First-principles data

formula & case & theory & remark & d(O–Ti) [Å] \\
\hline
O/TiN(111) (1 ML in bulk-continuation N sites, 1/3 of the O present as OH) & surface O atom (bonded to 3 Ti; 0.1 Å below the surface's top heavy atom; one of 8 alike) & r2SCAN+rVV10 & an idealized termination & 1.97 \\